| compound | space group | method | result |
|---|---|---|---|
| ZnBeGeSiN4 | Pmc21 | HSEsol | net magnetic moment μ 0.0 μ_B/atom |
| hexagonal RaSnO₃ | No. 194 | r²SCAN+rVV10 | volume 15 Å3/atom |